Computed values

compound  case  method  remark  reactive adsorption energy from the gas (negative if exothermic) [eV]
ZnEt2 adsorbed on fluorinated rutile SnO2(110), with 4.7 terminal F and 4.7 bridging F per nm²  coverage 0.78 per nm², reacted: its Zn on 2 F and 1 O, rearranged, and in the adsorbate 2 Zn-C bonds opened and 1 Zn-H and 1 C-C bonds formed  rev-vdW-DF2//r2SCAN+rVV10  not checked against measurements; electrons probably enter the slab's conduction band, so it's sensitive to the cell and method; depends on the slab's thickness; other products may be lower  -2.94
SiH2I2 on a GaN(0001) slab with OH on three out of four top Ga atoms and H2O on the others  coverage 0.95 per nm², reacted: split into SiOH3I (with OH from the surface, unbound) and I (on Ga), 1 I-Si bond opened  r2SCAN+rVV10  not checked against measurements; the slab has an unscreened polarization field; the surface is metastable, as it has a lower form; other products may be lower  -1.72
SiH3(NiPr2)/hydroxylated wz-ZnO(0001) with a bridging OH coverage of 5.6 nm⁻²  coverage 0.92 per nm², reacted: split into SiC6H16N (on O) and H (on Zn), 1 Si-H bond opened  ωB97M-V//r2SCAN+rVV10  not checked against measurements; the slab has an unscreened polarization field; other products may be lower  -2.07
RuO4 on the fully Si–Cl terminated Si(111) surface  coverage 0.87 per nm², reacted: split into RuO2Cl (with Cl from the surface, on Si) and 2 × O (on Si), 2 Ru-O bonds opened  HSE06-D3//r2SCAN+rVV10  not checked against measurements; other products may be lower  -6.31
W(NtBu)2(NMe2)2 adsorbed on bare rutile TiO2(110)  coverage 0.65 per nm², reacted: split into WC10H24N3 (on O and Ti) and C2H6N (on Ti), 1 W-N bond opened  rev-vdW-DF2//r2SCAN+rVV10  not checked against measurements; depends on the slab's thickness; other products may be lower  -2.28
SiH2Cl2 adsorbed on hydroxylated α-Al2O3(0001), with 5.1 terminal OH and 5.1 bridging OH per nm²  coverage 0.73 per nm², reacted: split into SiOH3Cl (with OH from the surface, unbound) and Cl (on Al), 1 Si-Cl bond opened  rev-vdW-DF2//r2SCAN+rVV10  not checked against measurements; other products may be lower  -1.12
ZrCl4 on unpassivated amorphous HfO2  coverage 0.84 per nm², reacted: split into ZrCl3 (on Hf and O) and Cl (on Hf), 1 Zr-Cl bond opened  RPBE-D3//r2SCAN+rVV10  not checked against measurements; one small patch, and a learned potential made the glass; other products may be lower  -3.17